Formula & Symmetry & Method & Result \\
\hline
CdCs2O2 & No. 139 & r2SCAN meta-GGA & net magnetic moment μ 0.00 μB per atom \\
CsS2Tm & No. 194 & r2SCAN meta-GGA & cell volume per atom 28.1 Å^3/atom \\